DFT results

AlLiF₄ (space group Cccm)
functional: r²SCAN
density ρ: 2.56 g cm⁻³
energy above the lowest-energy combination of other phases: 13 meV/atom
cohesion energy: 5.08 eV/atom

In₃Rh₄Sc (space group Im3̄m)
functional: r²SCAN
r2SCAN resistivity of a square wire of width 8 nm at 300 K: 49.1 μΩ·cm

Zn₅La₂Ca₃Se₄ (space group R3̄m)
functional: r²SCAN
V/N: 23.4 Å^3/atom

GaInCdTe₄ (space group I4̄)
functional: DD-RSH-CAM with spin-orbit coupling
theoretical energy by which the lowest direct gap exceeds the band gap with the DD-RSH-CAM functional: 0.00 eV